Simulation summary

* VMnIrRh (Pmmm): LDA mean density of states in a window of roughly ±0.2 eV centred on EF 0.846 states/eV per atom, average vF 4.280 10⁵ m/s, DOS spin polarization near EF -21.35 %, highest spin moment of any atom 1.766 μB
* TaMoSi₂C₄ (P3m1), P3m1 ordered phase, 10% dissimilar pairs: HSE06 (remark: doubtful: it includes the strain energy of another functional's geometry) total energy with respect to the P3m1 configuration with 20% unlike-atom pairs 6.383 meV atom⁻¹
* ordered K₀.₂Na₀.₈Br (Immm): PBEsol bulk modulus B 20 GPa
* CsCdAs₃O₆ (R3): mBJ (remark: doubtful) directionally averaged hole effective mass (harmonic mean) 1.229 m₀
* VSn₂ (I4/mcm): r2SCAN heat of formation 0.00 eV atom⁻¹
* HfTaS₂Se₂, freestanding sheet, +1.2% in-plane biaxial strain: LDA mean density of states in a window of roughly ±0.2 eV centred on EF 0.335 states/eV per atom, elastic strain energy 3.206 meV atom⁻¹, average in-plane stress σ2D (+ tensile, − compressive) 1.216 N/m
* Na₂Li₂CaBi₂ (R3̄m): HSE06 theoretical direct band gap 0.891 eV, directionally averaged hole effective mass (harmonic mean) 0.171 m₀
* Ni₅GaSe₂ (I4/mmm), (001) biaxial strain, ε = -2%: HSE06 theoretical band gap 0.00 eV
* Ga2TeSe (P63mc): rev-vdW-DF2 C13 10.14 GPa, C33 33.63 GPa, C44 8.33 GPa, polycrystalline Poisson's ratio ν (Hill average) 0.250
* HgGeBi₂ (I4̄2d): PBEsol cell volume per atom 34.4 Å³/atom
* Y₃GaO (Pm3̄m): HSE06 mean density of states in a window of roughly ±0.2 eV centred on EF 0.431 states/eV per atom
* Li2MnCl4 (I-4), spins 120° spiral: HSE06 theoretical band gap 6.01 eV